Computed values

The recoil ejection of HCl from the surface of a-HfO2, initially bare, after adding HCl at 10.0 nm⁻² (kick along the outward normal to the group HCl as a whole, which has no covalent bonds to the surface and whose Cl lies 1.31 Å below the highest atom, 1.19 nm² cell at 0 K, one trajectory after a recoil of 0.4014 eV) was studied in r²SCAN molecular dynamics (remark: may be off, as the trajectory didn't conserve energy well; a learned potential made the glass), where its Δz(HCl, t = 35.8 fs) equals 0.51 angstrom, its Δz(HCl, t = 74.8 fs) equals 1 angstrom, its Δz(HCl, t = 119.8 fs) equals 1.51 angstrom, its Δz(HCl, t = 169.3 fs) equals 2.01 angstrom, its Δz(HCl, t = 224.8 fs) equals 2.51 angstrom and its Δz(HCl, t = 286.3 fs) equals 3.01 angstrom.